Calculated properties

Compound  Space group  System  Method  Surface energy γ [J m-2]
Co2HfSi2  I4/mmm  (100) surface, 7.4 Å film  DFT (PBEsol)  2.89
ZnSnN2  P-6m2  (11-20) surface, 5.4 Å film  PET-OMat-S (machine-learned potential)  0.96